Computed values

Within r2SCANh, calcium titanium oxide (CaTiO3) [Pbcm] is found to have a static relative permittivity of 130.6. In the lab, CaTiO3 (Pnma) shows a static permittivity of 165 (293 K, approximate value).
Within DFT (r2SCAN), BeMg4O25Si10 [Cmme] is found to have a static relative permittivity of 4.4.
O6TaTiV [P42nm] was studied in r2SCAN, with HSE06's ε∞, where its static relative permittivity equals 52.5.
AgAs2LiTh [P3m1] was studied in HSEsol, where its static relative permittivity equals 21.1.
shcherbinaite (vanadia) was studied in r2SCAN+U, where its static relative permittivity equals 16.0. Experiment gives it a static permittivity of 13.84.
Within DFT (r2SCAN), O9Sm2Zr3 [P-1] is found to have a static relative permittivity of 32.5.
Within DFT (r2SCAN), calcium pyroniobate (Ca2Nb2O7) [P21] is found to have a static relative permittivity of 35.9. When Ca2Nb2O7 (P21) is measured, the static permittivity is 45 (monoclinic, constant strain, 11 component).
Within DFT (r2SCAN), GaLiO6Ti2 [Cm] is found to have a static relative permittivity of 24.6.
BaBiIO2 [Pnma] was studied in HSE06+D3, where its static relative permittivity equals 15.0.
Within DFT (r2SCAN), BiGaO3 [Cm] is found to have a static relative permittivity of 35.7.
Within DFT (r2SCAN), BaC6Te [R3c] is found to have a static relative permittivity of 18.2.
Within PBE0, Er2O12W3 [Ia-3d] is found to have a static relative permittivity of 7.0.